With PBEsol, we obtain for the (110) surface of MgAg2TeSe4 [Imma] (8.3 Å film) a surface energy of 0.33 J/m².
With r2SCAN, we obtain for the Pb_Bi defect in Pd9CuBi2 [#123] (1 in 4) a density of states within about 0.4 eV of the Fermi level of 0.686 states/eV per atom.
With PBEsol, we obtain for the Sc_Lu defect in LuIr3B2 [#191] (1 in 6) a substitution energy of 0.26 eV.
With r2SCAN+SOC, we obtain for a Ru2Rh3Pt4(1 0 0) slab [#12] (10.9 Å film) a work function of 5.06 eV.
With HSE06, we obtain for the C_O defect (site 1 of 3) in Ruddlesden-Popper Sr3Fe2O7 (1 in 28) a net spin moment of the cell of 30 μB and a largest spin moment on one atom of 3.726 μB.
Calculations on a nanosheet of Re2SSeTe2 [#2] (1 layer) with HISS yield an electron effective mass of 1.15 electron masses.
With r2SCAN, we obtain for Mg4SnGeO8 [#8] a formation energy of -2.48 eV per atom.
With HSE06, we obtain for the neutral V_K defect in CsKNiC4N4 [#15] (44-atom cell) a net spin moment of the cell of 1 μB.